| Crystal | System | Theory | Remark | Adsorption energy (negative if bound) [eV] |
|---|---|---|---|---|
| Si(nPr)(OMe)3 adsorbed on amorphous SiO2 with 4.1 Si-CH3 per nm² | coverage 0.69 per nm², intact | ωB97M-V//r²SCAN+rVV10 | not checked against measurements; one small patch, and a learned potential made the glass | -0.80 |